compound  space group  functional  result
Mg2AlAsN4  Pmn21  r2SCAN  shear modulus 87 GPa; Young's modulus 220 GPa
cubic antiperovskite Ca$_{3}$PN  -  r²SCAN+rVV10  bulk modulus 70 GPa
Mo$_{2}$SeS$_{3}$  No. 11  evGW0 from r²SCAN  least direct gap by evGW0 1.84 eV
La4N3F  Cmmm  r2SCAN  spread of the superconducting gap over the Fermi surface in r2SCAN, with any correction for spin-orbit coupling 71 %; London penetration depth without defects in r2SCAN, with any correction for spin-orbit coupling 56 nm; coherence length without defects in r2SCAN, with any correction for spin-orbit coupling 381 nm; product of λ and the phonons' mean square energy in r2SCAN, with any correction for spin-orbit coupling 361 meV²; logarithmic mean energy of the phonons that couple in r2SCAN, with any correction for spin-orbit coupling 22.9 meV